Calculations on Ir3Si [I4/mcm] with G₀W₀@r2SCAN yield a G0W0 electron lifetime at 2 eV of 6.1 fs, an electron IMFP at 2 eV (G0W0) of 2.6 nm, an electron IMFP at 5 eV (G0W0) of 1.9 nm, a hot-hole lifetime at 2 eV (G0W0) of 4.7 fs and a hot-hole inelastic mean free path λ_h at 2 eV from one-shot GW of 1.4 nm. Calculations on La5Bi4Te [Immm] with G₀W₀@r2SCAN yield a G0W0 electron lifetime at 2 eV of 7.4 fs, an electron IMFP at 2 eV (G0W0) of 0.4 nm, an electron IMFP at 5 eV (G0W0) of 0.6 nm, a hot-hole lifetime at 2 eV (G0W0) of 9.5 fs and a hot-hole inelastic mean free path λ_h at 2 eV from one-shot GW of 2.05 nm. With G₀W₀@r2SCAN, we obtain for Hf4C3 [C2/m] (start: r²SCAN) a G0W0 electron lifetime at 2 eV of 6.7 fs, an electron IMFP at 2 eV (G0W0) of 3.3 nm, a hot-hole lifetime at 2 eV (G0W0) of 8.2 fs, a hot-hole inelastic mean free path λ_h at 2 eV from one-shot GW of 1.9 nm and an electron IMFP at 5 eV (G0W0) of 1.0 nm. With G₀W₀@r2SCAN, we obtain for ZnPt5Ge [P4/mmm] a G0W0 electron lifetime at 2 eV of 10.0 fs, an electron IMFP at 2 eV (G0W0) of 7.8 nm, an electron IMFP at 5 eV (G0W0) of 2.69 nm, a hot-hole lifetime at 2 eV (G0W0) of 3.8 fs and a hot-hole inelastic mean free path λ_h at 2 eV from one-shot GW of 1.1 nm. Calculations on V3Co [Pm-3n] with G₀W₀@r2SCAN yield a G0W0 electron lifetime at 2 eV of 4.8 fs, an electron IMFP at 2 eV (G0W0) of 1.07 nm, an electron IMFP at 5 eV (G0W0) of 0.6 nm, a hot-hole lifetime at 2 eV (G0W0) of 5.6 fs and a hot-hole inelastic mean free path λ_h at 2 eV from one-shot GW of 0.8 nm. Calculations on Cu3GeSe4 [I-42m] with G₀W₀@r2SCAN yield a G0W0 electron lifetime at 2 eV of 6.3 fs, an electron IMFP at 2 eV (G0W0) of 1.6 nm, an electron IMFP at 5 eV (G0W0) of 1.4 nm, a hot-hole lifetime at 2 eV (G0W0) of 1.5 fs and a hot-hole inelastic mean free path λ_h at 2 eV from one-shot GW of 0.108 nm. With G₀W₀@r2SCAN, we obtain for Ta2TeSe2 [P21/m] a G0W0 electron lifetime at 2 eV of 6.1 fs, an electron IMFP at 2 eV (G0W0) of 1.5 nm, an electron IMFP at 5 eV (G0W0) of 0.7 nm, a hot-hole lifetime at 2 eV (G0W0) of 5.0 fs and a hot-hole inelastic mean free path λ_h at 2 eV from one-shot GW of 1.77 nm. Calculations on Sc3Sb2Se [Immm] with G₀W₀@r2SCAN yield a G0W0 electron lifetime at 2 eV of 2.7 fs, an electron IMFP at 2 eV (G0W0) of 0.5 nm, an electron IMFP at 5 eV (G0W0) of 0.7 nm, a hot-hole lifetime at 2 eV (G0W0) of 11.5 fs and a hot-hole inelastic mean free path λ_h at 2 eV from one-shot GW of 4.0 nm. Calculations on NbSi2 [Cmcm] with G₀W₀@r2SCAN yield a G0W0 electron lifetime at 2 eV of 8.6 fs, an electron IMFP at 2 eV (G0W0) of 4.1 nm, an electron IMFP at 5 eV (G0W0) of 1.4 nm, a hot-hole lifetime at 2 eV (G0W0) of 10.1 fs and a hot-hole inelastic mean free path λ_h at 2 eV from one-shot GW of 5.93 nm. With G₀W₀@r2SCAN, we obtain for L11 AgSbTe2 a G0W0 electron lifetime at 2 eV of 9.3 fs, an electron IMFP at 2 eV (G0W0) of 7.5 nm, an electron IMFP at 5 eV (G0W0) of 2.1 nm, a hot-hole lifetime at 2 eV (G0W0) of 11.7 fs and a hot-hole inelastic mean free path λ_h at 2 eV from one-shot GW of 9.5 nm. With G₀W₀@r2SCAN, we obtain for MoWV2 [Fm-3m] a G0W0 electron lifetime at 2 eV of 12.2 fs, an electron IMFP at 2 eV (G0W0) of 6.2 nm, an electron IMFP at 5 eV (G0W0) of 0.9 nm, a hot-hole lifetime at 2 eV (G0W0) of 4.4 fs and a hot-hole inelastic mean free path λ_h at 2 eV from one-shot GW of 1.6 nm. Calculations on Cu3GeS4 [I-42m] with G₀W₀@r2SCAN yield a G0W0 electron lifetime at 2 eV of 10.2 fs, an electron IMFP at 2 eV (G0W0) of 2.6 nm, an electron IMFP at 5 eV (G0W0) of 1.2 nm, a hot-hole lifetime at 2 eV (G0W0) of 1.1 fs and a hot-hole inelastic mean free path λ_h at 2 eV from one-shot GW of 0.1 nm. With G₀W₀@r2SCAN, we obtain for Pd2ZrIn [Fm-3m] a G0W0 electron lifetime at 2 eV of 5.5 fs, an electron IMFP at 2 eV (G0W0) of 1.47 nm, an electron IMFP at 5 eV (G0W0) of 1.1 nm, a hot-hole lifetime at 2 eV (G0W0) of 5.6 fs and a hot-hole inelastic mean free path λ_h at 2 eV from one-shot GW of 2.7 nm. With G₀W₀@r2SCAN, we obtain for Al3ZrC3 [P63/mmc] (start: r²SCAN) a G0W0 electron lifetime at 2 eV of 5.0 fs, an electron IMFP at 2 eV (G0W0) of 2.3 nm, a hot-hole lifetime at 2 eV (G0W0) of 25.5 fs, a hot-hole inelastic mean free path λ_h at 2 eV from one-shot GW of 8.3 nm and an electron IMFP at 5 eV (G0W0) of 1.3 nm. Calculations on HfSc3N4 [Cmmm] with G₀W₀@r2SCAN yield a G0W0 electron lifetime at 2 eV of 6.6 fs, an electron IMFP at 2 eV (G0W0) of 5.3 nm and an electron IMFP at 5 eV (G0W0) of 0.8 nm. With G₀W₀@r2SCAN, we obtain for HgAgSc2 [Fm-3m] a G0W0 electron lifetime at 2 eV of 2.6 fs, an electron IMFP at 2 eV (G0W0) of 0.8 nm, an electron IMFP at 5 eV (G0W0) of 0.3 nm, a hot-hole lifetime at 2 eV (G0W0) of 2.3 fs and a hot-hole inelastic mean free path λ_h at 2 eV from one-shot GW of 2.0 nm. With G₀W₀@r2SCAN, we obtain for InCu3 [Pmmn] (start: r²SCAN) a G0W0 electron lifetime at 2 eV of 14.7 fs, an electron IMFP at 2 eV (G0W0) of 16.8 nm, a hot-hole lifetime at 2 eV (G0W0) of 20.7 fs, a hot-hole inelastic mean free path λ_h at 2 eV from one-shot GW of 4.6 nm and an electron IMFP at 5 eV (G0W0) of 4.4 nm. Calculations on RbNbSe3 [Cmc21] with G₀W₀@r2SCAN yield a G0W0 electron lifetime at 2 eV of 4.1 fs, an electron IMFP at 2 eV (G0W0) of 1.0 nm, an electron IMFP at 5 eV (G0W0) of 1.5 nm, a hot-hole lifetime at 2 eV (G0W0) of 4.4 fs and a hot-hole inelastic mean free path λ_h at 2 eV from one-shot GW of 1.2 nm. Calculations on Sn3Ti2 [Cmce] with G₀W₀@r2SCAN yield a G0W0 electron lifetime at 2 eV of 5.58 fs, an electron IMFP at 2 eV (G0W0) of 0.7 nm, an electron IMFP at 5 eV (G0W0) of 0.4 nm, a hot-hole lifetime at 2 eV (G0W0) of 5.6 fs and a hot-hole inelastic mean free path λ_h at 2 eV from one-shot GW of 1.8 nm. Calculations on PdRhSr4 [C2/c] with G₀W₀@r2SCAN yield a G0W0 electron lifetime at 2 eV of 4.0 fs, an electron IMFP at 2 eV (G0W0) of 0.9 nm, an electron IMFP at 5 eV (G0W0) of 0.3 nm, a hot-hole lifetime at 2 eV (G0W0) of 6.4 fs and a hot-hole inelastic mean free path λ_h at 2 eV from one-shot GW of 0.6 nm. Calculations on spinel Rh2NiS4 with G₀W₀@r2SCAN yield a G0W0 electron lifetime at 2 eV of 6.6 fs, an electron IMFP at 2 eV (G0W0) of 1.9 nm, an electron IMFP at 5 eV (G0W0) of 2.01 nm, a hot-hole lifetime at 2 eV (G0W0) of 2.4 fs and a hot-hole inelastic mean free path λ_h at 2 eV from one-shot GW of 0.2 nm. With G₀W₀@r2SCAN, we obtain for SnRh4Sb [Cmcm] a G0W0 electron lifetime at 2 eV of 5.8 fs, an electron IMFP at 2 eV (G0W0) of 3.4 nm, an electron IMFP at 5 eV (G0W0) of 1.5 nm, a hot-hole lifetime at 2 eV (G0W0) of 3.2 fs and a hot-hole inelastic mean free path λ_h at 2 eV from one-shot GW of 0.6 nm. With G₀W₀@r2SCAN, we obtain for Nb3Mo2 [I4/mmm] a G0W0 electron lifetime at 2 eV of 14.5 fs, an electron IMFP at 2 eV (G0W0) of 8.8 nm, an electron IMFP at 5 eV (G0W0) of 1.0 nm, a hot-hole lifetime at 2 eV (G0W0) of 4.8 fs and a hot-hole inelastic mean free path λ_h at 2 eV from one-shot GW of 1.4 nm. Calculations on Au3Nb [P4/mmm] with G₀W₀@r2SCAN yield a G0W0 electron lifetime at 2 eV of 5.3 fs, an electron IMFP at 2 eV (G0W0) of 2.5 nm, an electron IMFP at 5 eV (G0W0) of 1.4 nm, a hot-hole lifetime at 2 eV (G0W0) of 6.8 fs and a hot-hole inelastic mean free path λ_h at 2 eV from one-shot GW of 3.6 nm.